First-principles data

gas-phase DEA reaction SiF2(NH3) + e⁻ → SiF(NH3) + F⁻; PBE0-D3(BJ)//ωB97X-D3(BJ) (remark: not checked against measurements); Eth (thermochemical, 0 K): 3.03 eV
gas-phase dissociative ionization e⁻ + SiCl2(NMe2) → SiCl2 + NMe2⁺ + 2 e⁻; ωB97M-V//ωB97X-D3(BJ) (remark: not checked against measurements; a ground state's spin is unsure; the ion is taken intact, though it has a lower isomer); Eth (thermochemical, 0 K): 10.93 eV
the gas-phase dissociative electron attachment e⁻ + ScCl2 → ScCl⁻ + Cl; r2SCAN-D4//ωB97X-D3(BJ) (remark: not checked against measurements); Eth (thermochemical, 0 K): 4.05 eV
process e⁻ + Ta(NH2)2 → Ta(NH2)⁻ + NH2 (DEA, gas phase); CCSD(T)//ωB97X-D3(BJ) (remark: not checked against measurements); Eth (thermochemical, 0 K): 4.07 eV
dissociative ionization of gas-phase WO2(NH2) by electron impact to give WO(NH2)⁺ + O + 2e⁻; B2GP-PLYP-D3(BJ)//ωB97X-D3(BJ) (remark: not checked against measurements; a ground state's spin is unsure); Eth (thermochemical, 0 K): 15.22 eV
gas-phase dissociative ionization e⁻ + tBuCl → tBu + Cl⁺ + 2 e⁻, parent molecule: tert-butyl chloride; CCSD(T)//ωB97X-D3(BJ); Eth (thermochemical, 0 K): 16.51 eV
gas-phase dissociative electron attachment e⁻ + C5Me5 → C9H12 (SMILES CC1=C(C)C(C)=C(C)[C]1) + CH3⁻, parent molecule: pentamethylcyclopentadienyl radical; r2SCAN-D4//ωB97X-D3(BJ) (remark: not checked against measurements); Eth (thermochemical, 0 K): 4.32 eV
gas-phase ion-pair dissociation e⁻ + GeCl3(OAc) → GeCl2(OAc)⁺ + Cl⁻ + e⁻; B2GP-PLYP-D3(BJ)//ωB97X-D3(BJ) (remark: not checked against measurements); Eth (thermochemical, 0 K): 7.42 eV